PBEsol predicts that trigonal CoAu3Al6 [#156] has a ΔE_f of -0.43 eV per atom.
LDA gives monoclinic Sr2HfSe4 [#11] (remark: doubtful: it includes the strain energy of another functional's geometry) a ΔE_f of -1.62 eV per atom.